Simulation summary

BaAg2HfSe4 (barium silver hafnium selenide) (I222, #23), (001) surface, film thickness 8.5 Å
functional: PET-OMat-S (machine-learned potential)
surface energy: 0.14 J/m2